We ran optB88-vdW on CaMnS2O8 (space group C2/m) and found that its formation energy is -2.01 eV per atom.
When As2S2Se (space group R-3m) (on the lattice of Sb2S2Se) is calculated with HSE06+D3, the computed band gap is 0.79 eV. As measured, unstrained As2S2Se (amorphous) has an optical gap of 1.79 eV (298 K, glass; edge at 15% transmission, 0.178 cm thick (absorption about 8 cm-1), optical transmission).
When Na2PdPtP2S8 (space group Fmmm) is calculated with HSE12, the directionally averaged hole effective mass (harmonic mean) is 1.456 m₀ and the NaPdPS4–NaPtPS4 mixing energy (I4/mcm endmembers as reference) is -0.178 meV atom⁻¹.
We ran PBEsol+SOC on WV3S6Te2 (space group P3m1) and found that its computed band gap is 0.00 eV.
When marcasite iron disulfide (at 8 GPa) is calculated with PET-OMAD-S (machine-learned potential), the Voigt–Reuss–Hill shear modulus is 134.2 GPa, the modulus of elasticity (Hill average) is 325.0 GPa, the Poisson's ratio from the Hill-averaged bulk and shear moduli is 0.211, the polycrystalline longitudinal sound velocity is 8.277 km/s, the S-wave velocity of the polycrystalline material is 5.010 km/s and the θ_D^el is 711.9 K. Experimentally, FeS2 (Pa-3) at ambient pressure has a Debye temperature of 645 K (calorimetric, from T^3 region of heat capacity). Experimentally, FeS2 (pyrite, Pa-3) at ambient pressure has a shear modulus of 125.7 GPa (single crystal, 298 K), a Young's modulus of 299.9 GPa, a Poisson's ratio of 0.137, a longitudinal speed of sound of 8.4 km/s and a transverse speed of sound of 5.18 km/s (isotropic polycrystalline average).
We ran ωB97X on YSeO (space group Cmce) and found that its computed band gap is 5.71 eV.
We ran PET-MAD-S 1.6+D3(BJ) (machine-learned potential) on strontium pyrovanadate (space group C2/m) and found that its Voigt–Reuss–Hill shear modulus is 23.07 GPa, its modulus of elasticity (Hill average) is 61.93 GPa, its Poisson's ratio from the Hill-averaged bulk and shear moduli is 0.342, its polycrystalline longitudinal sound velocity is 5.157 km/s, its S-wave velocity of the polycrystalline material is 2.525 km/s and its θ_D^el is 333.5 K.
We ran HSE on GeHf3C3Sn (space group Amm2) and found that its average volume per atom is 18.6 Å³ per atom.
When niobium gallium carbide MAX phase (space group P63/mmc) (+0.75% biaxial strain in the (0001) plane) is calculated with HSE, the lowest zone-centre optic mode frequency (negative when imaginary) is 84.36 cm⁻¹.
We ran B3LYP+SOC on Na8SF6 (space group R-3) and found that its average volume per atom is 16.3 Å³ per atom.
We ran r²SCAN on hexagonal cadmium sulfide (-1% uniaxial strain along [1-100]) and found that its strain energy is 0.454 meV atom⁻¹ and its tension-positive uniaxial stress is -0.466 GPa.
When Pt2CuAl (space group Pmmm) is calculated with LDA, the formation energy is -0.73 eV per atom.